We ran r2SCAN ΔSCF on r2SCAN+rVV10 geometries on an F atom (in F4Mo; bonded to Mo; F-Mo 1.91 Å) of reacted MoF6 (split into F4MoO (with O from the slab, on O and Ti) and 2 × F (on Ti)) on bare (110) surface of rutile TiO$_2$ (adsorbate coverage of 0.87 per nm²) (remark: not checked against measurements; other products may be lower) and found that its F 1s core-level shift (CLS) from the line of F bound to Mo in gas-phase MoF$_6$ is -4.18 eV, its initial-state term of ΔE$_B$(F 1s) relative to F attached to Mo in MoF$_6$ gas is -2.79 eV and its screening contribution to the F 1s binding energy shift with respect to F bound to Mo in gaseous MoF$_6$ is -1.39 eV.
When the etch step (*Si)(*SiF)2SiF + H2O(g) → (*Si)(*SiF)2Si(OH) + HF(g) (H2O replacing F) on Si(110), with one F on each top Si atom (1.25 nm² cell) is calculated with RPBE//r2SCAN+rVV10 (remark: not checked against measurements), the energy of adsorption before reaction (negative = favourable) is 0.02 eV, the reaction energy from separated reactants to separated products is 0.30 eV and the energy change on forming the adsorbed products from the separated reactants is 1.09 eV.